r²SCAN predicts that MgPd7Sb2 (#139) has an interband ε2 (3 eV) of 11 and an interband ε2 (5 eV) of 5.3. r²SCAN gives La2Mg6In3 (#189) a reflectance (450 nm) of 56 %, a reflectance (550 nm) of 57 %, a reflectance (633 nm) of 60 % and a reflectance (650 nm) of 60 %.